Calculated properties

| Compound | Case | Theory | Remark | Result |
|---|---|---|---|---|
| P-segregated Rh(111)/wz-AlN(000-1) coincidence interface, N-terminated | solute coverage 1 atom per 0.75 nm², 4:3 coincidence cell, 30° rotation, AlN strained -0.1% and -0.1% | r²SCAN | this method missed its lab check; an idealized interface, with no sites tried inside the AlN; includes a transfer of charge that parted faces wouldn't have | Rice-Wang change in cleavage work per impurity atom (negative when embrittling), impurity left on the AlN side of the cleaved interface -0.88 eV; shift in the work of separation per unit interface area due to segregation, for cleavage leaving the solute on AlN -0.19 J m⁻² |
| amorphous In-Ga-O with In:Ga = 1:1 | Ga atom (bonded to 5 O at 1.83 to 2.18 Å), pristine, quenched model 3 | HSE06 on r2SCAN geometries | such values missed their lab check; a learned potential made the glass | quadrupole interaction constant C_Q of the ⁷¹Ga nucleus 16.3 MHz |
| Al(hfac)(CH3)2 adsorbed on Cu(111) | hfac: hexafluoroacetylacetonate | rev-vdW-DF2 | this method missed its lab check | surface binding energy of the adsorbate, E_b (negative if bound) -0.59 eV; E_form (ref. Al(s), CH₄(g), H₂O(g), HF(g), H₂(g)) 8.57 eV |
| single indium atom on the (110) face of molybdenum | - | r2SCAN+rVV10 | this method missed its lab check on barriers | surface migration energy by the hopping mechanism, easiest direction 0.287 eV |
| cleavage of the Ge-O bond in the Ge model cluster GeH(GeH₃)₂-OH by aqueous HF | 3 additional explicit water molecules, 1 M etchant, associative mechanism | B3LYP-D4/C-PCM | this method missed its lab check | Gibbs free energy increase at 25 °C between the two points that define the ωB97M-V barrier 64.1 kJ/mol |
| bilayer of α-In2Se3-type In2S3 (fourfold side down) on α-In2Se3-type In2S3 (fourfold side up) midway between AcBbA BcCaB and AcBbA CaAbC stacking | site letters run upward, cations lowercase and anions uppercase, external field D/ε0 measured along the upward surface normal, nuclei fixed | rev-vdW-DF2 | not checked against measurements | energy relative to AcBbA BcCaB stacking at 2 V/nm 20.21 meV per unit cell |
| otherwise H-covered Si(110) | band of the bend of SiH bonded to Ge and two Si (2 modes per cell) at the reacting site after the step Cl* + H* → HCl(g) (at two bonded surface atoms (Ge-Cl and Ge-H)), 1.3 nm² cell | rev-vdW-DF2 | the product may have lower forms | intensity-weighted average harmonic wavenumber 590 cm^-1 |
| gaseous triisopropoxyborane (B(OiPr)3) | O atom (bonded to B and C; one of 3 alike), isolated molecule | RPBE ΔSCF on r2SCAN+rVV10 geometries | - | O 1s BE (vs. E_vac, one-point calibration to experiment) 537.52 eV; ΔBE(O 1s) vs. gas-phase H₂O (reference O bonded to 2 H) -2.38 eV |